Calculated properties

According to DFT (PBEsol), TiIr2 (space group Pnma) has a density of states within about 0.4 eV of the Fermi level of 0.641 states/eV per atom, a shear modulus (Hill average) of 153.2 GPa, a Young's modulus (Hill average) of 390.6 GPa, an energy relative to the Cmmm structure of 46.60 meV/atom, a Poisson's ratio (Hill average) of 0.275 and a longitudinal speed of sound in a polycrystal of 5.434 km/s.